Mg3PdIn2 (Cmmm)
functional: DFT (r2SCAN)
real permittivity ε′ at 633 nm: -24
imaginary part of the dielectric function at 633 nm: 16

Mn6CoRh (P4/mmm)
functional: DFT (r2SCAN)
real permittivity ε′ at 633 nm: 1.3
imaginary part of the dielectric function at 633 nm: 34